First-principles data

amorphous SiO2 with 4.1 OH per nm², reaction [C4H9O3P]H* + RuO4 → [C4H9O3P]ORuO2(OH)* at a full inhibitor layer of butylphosphonic acid (bound by BuPO3H2 + OH* → PC4H10O3* + H2O; 3.4 per nm²), less one molecule per cell,, 1.45 nm² cell / r²SCAN+rVV10 (remark: one patch of a glass that a learned potential made; the slab has a lower form) / reacting H-O distance at the transition state: 1.12 Å / reacting C-O distance at the transition state: 2.47 Å / reacting C-H distance at the transition state: 1.49 Å